compound  method  average volume per atom [Å3/atom]
2H-germanium carbide  TPSS  11.9